DFT results

pristine W(110), C atom (bonded to 3 H and C) of intact adsorbed BuOH, coverage 0.88 per nm²
functional: r2SCAN on r2SCAN+rVV10 geometries
remark: the hole is probably overscreened in this small cell
final-state Bader charge of C, including the core-hole charge: -1.11 e
ΔN_Bader of the adsorbate (core-hole state minus ground state, overestimates charge transfer): 0.30

NH2- and NH-covered beta-phase Si3N4(0001) (6.0 and 6.0 per nm², respectively), C atom (in C2H4O; bonded to H, O and C, and to N of the surface) of reacted MeCHO (turned into C2H6NO (with NH2 from the slab, on Si)), coverage 0.67 per nm²
functional: r2SCAN on r2SCAN+rVV10 geometries
remark: other products may be lower
C Bader charge (ground state): 0.94 e
final-state Bader charge of C, including the core-hole charge: -0.24 e
ΔN_Bader of the adsorbate (core-hole state minus ground state, overestimates charge transfer): 0.74

amorphous SiO2 surface with OH at an areal density of 4.1 nm⁻², C atom (in C2H4O; bonded to H, O and C, and to O of the surface) of reacted MeCHO (inserted into a surface Si-O bond), coverage 0.69 per nm²
functional: r2SCAN on r2SCAN+rVV10 geometries
remark: one small patch, and a learned potential made the glass; the surface is metastable, as it has a lower form; other products may be lower
C Bader charge (ground state): 1.02 e
final-state Bader charge of C, including the core-hole charge: -0.06 e
ΔN_Bader of the adsorbate (core-hole state minus ground state, overestimates charge transfer): 0.64

bare MgO(100) surface, C atom (bonded to 3 H and C; one of 2 alike) of intact adsorbed acetylacetone (enol), coverage 0.71 per nm²
functional: r2SCAN on r2SCAN+rVV10 geometries
remark: at best metastable, as a reacted form is lower
C Bader charge (ground state): -0.02 e
final-state Bader charge of C, including the core-hole charge: -1.14 e
ΔN_Bader of the adsorbate (core-hole state minus ground state, overestimates charge transfer): 0.10
spread of initial-state C 1s binding-energy shifts over like sites (maximum minus minimum): 0.20 eV

0.25 ML O(hcp)/Ru(0001)-(2×2), C atom (in C2H5; bonded to 3 H and C) of reacted GaEt3 (split into C4H10Ga (on Ru) and C2H5 (on Ru)), coverage 0.99 per nm²
functional: r2SCAN on r2SCAN+rVV10 geometries
remark: other products may be lower
C Bader charge (ground state): -0.01 e
final-state Bader charge of C, including the core-hole charge: -1.13 e
ΔN_Bader of the adsorbate (core-hole state minus ground state, overestimates charge transfer): 0.55

pristine Mo(110), C atom (bonded to H, 2 C and Hf; one of 5 alike) of intact adsorbed HfCp(NMe2)3, coverage 0.89 per nm²
functional: r2SCAN on r2SCAN+rVV10 geometries
remark: the hole is probably overscreened in this small cell; a charge-transfer final state, so the main line may lie higher
final-state Bader charge of C, including the core-hole charge: -1.29 e
ΔN_Bader of the adsorbate (core-hole state minus ground state, overestimates charge transfer): 0.83

HfO2(001) (monoclinic, clean surface), C atom (in C2H3O; bonded to 3 H and C) of reacted acetic acid (split into C2H3O (on Hf and O) and OH (on Hf)), coverage 0.95 per nm²
functional: r2SCAN on r2SCAN+rVV10 geometries
remark: the surface is metastable, as it has a lower form; other products may be lower
C Bader charge (ground state): -0.03 e
final-state Bader charge of C, including the core-hole charge: -1.10 e
ΔN_Bader of the adsorbate (core-hole state minus ground state, overestimates charge transfer): 0.21

p(2×2) asymmetric-dimer reconstruction of clean Si(100), C atom (bonded to H, 2 C and Hf; one of 5 alike) of intact adsorbed HfCp(NMe2)3, coverage 0.85 per nm²
functional: r2SCAN on r2SCAN+rVV10 geometries
remark: partly dissociated, with a bond stretched by over 18%; less sure, as electrons probably drifted into a level that the hole pulls down
final-state Bader charge of C, including the core-hole charge: -1.30 e
ΔN_Bader of the adsorbate (core-hole state minus ground state, overestimates charge transfer): 0.33

pristine Ir(111), C atom (bonded to 2 H and 2 C; one of 2 alike) of intact adsorbed (1,3-cyclohexadiene)(methylcyclopentadienyl)iridium, coverage 0.98 per nm²
functional: r2SCAN on r2SCAN+rVV10 geometries
remark: partly dissociated, with a bond stretched by over 18%
C Bader charge (ground state): 0.07 e

gaseous bis(acetylacetonato)zinc (Zn(acac)2), C atom (bonded to H and 2 C; one of 2 alike), isolated molecule
functional: r2SCAN on r2SCAN+rVV10 geometries
C Bader charge (ground state): -0.06 e
final-state Bader charge of C, including the core-hole charge: -1.28 e

OH-terminated anatase TiO2(001) (4.7 terminal OH nm⁻²), C atom (in C6H19N2Si, which has no bond to the surface; bonded to 3 H and N; C-N 1.49 Å; one of 3 alike) of reacted SiMe2(NMe2)2 (turned into C6H19N2Si (with H from the slab, with no bond to the surface)), coverage 0.78 per nm²
functional: r2SCAN on r2SCAN+rVV10 geometries
remark: the real surface's full reconstruction is left out; other products may be lower
C Bader charge (ground state): 0.24 e
final-state Bader charge of C, including the core-hole charge: -0.80 e
ΔN_Bader of the adsorbate (core-hole state minus ground state, overestimates charge transfer): 0.07
spread of initial-state C 1s binding-energy shifts over like sites (maximum minus minimum): 0.39 eV

gaseous tetramethylgermane (GeMe4), C atom (bonded to 3 H and Ge; one of 4 alike), isolated molecule
functional: r2SCAN on r2SCAN+rVV10 geometries
C Bader charge (ground state): -0.39 e
final-state Bader charge of C, including the core-hole charge: -1.23 e